Q: What does r²SCAN give for tetragonal MnCuS2 in I-42d?
A: The local magnetic moment on Cu is -0.20 Bohr magnetons, the local magnetic moment on Mn is 3.89 Bohr magnetons and the local magnetic moment on S is -0.08 Bohr magnetons.

Task: estimate the r²SCAN result for tetragonal Co3HfSc2 in P4/mmm.
Answer: local magnetic moment on Sc -0.34 Bohr magnetons and local magnetic moment on Hf -0.26 Bohr magnetons

Q: What does r²SCAN give for Co2Ni3 in R-3m?
A: The local magnetic moment on Co is 1.98 Bohr magnetons.

Task: estimate the r2SCAN+U+rVV10 result for triclinic VAg2RbBr6 in P1.
Answer: local magnetic moment on V 1.88 Bohr magnetons

Q: What does r²SCAN give for cubic FeCrVSi in F-43m?
A: The local magnetic moment on V is -0.67 Bohr magnetons, the local magnetic moment on Cr is 1.07 Bohr magnetons and the local magnetic moment on Fe is 0.64 Bohr magnetons.

Q: What does r²SCAN give for ScTi2Ta in P4/mmm?
A: The local magnetic moment on Sc is 0.32 Bohr magnetons and the local magnetic moment on Ta is -0.12 Bohr magnetons.

Q: What does r2SCAN+U+rVV10 give for RbLiMoCl6 in C2?
A: The local magnetic moment on Mo is 1.44 Bohr magnetons.

Task: estimate the r2SCAN+rVV10 result for triclinic C14H16CuN8O10 in P-1.
Answer: local magnetic moment on Cu 0.67 Bohr magnetons